Crystal & Symmetry & Theory & Result \\
\hline
Mn4Co7As6 & Im-3m & r²SCAN & saturation magnetic polarisation Js 1.27 T; spin polarisation at the Fermi level 80 % \\
C6H18Cl4CoN2 & P-1, No. 2 & r2SCAN+rVV10 & saturation magnetic polarisation Js 0.11 T \\
Cu2 Fe1 Pt6 & P42/mnm, No. 136 & r²SCAN & saturation magnetic polarisation Js 0.43 T; spin polarisation at the Fermi level -15 % \\
Sc2Fe5C4 & Fmmm & r²SCAN & saturation magnetic polarisation Js 0.38 T; spin polarisation at the Fermi level -7 % \\
FeCu5Ga2 & P4/mmm & r²SCAN & saturation magnetic polarisation Js 0.31 T; spin polarisation at the Fermi level -22 % \\
Cl6 Cr1 Cs1 Rb2 & P21/c, No. 14 & r2SCAN+U+rVV10 & saturation magnetic polarisation Js 0.11 T \\
Ce2HTe2F & P-6m2 & r²SCAN & saturation magnetic polarisation Js 0.17 T \\
Co1 Ge1 Np1 & P-1, No. 2 & r²SCAN & saturation magnetic polarisation Js 0.54 T; spin polarisation at the Fermi level 28 % \\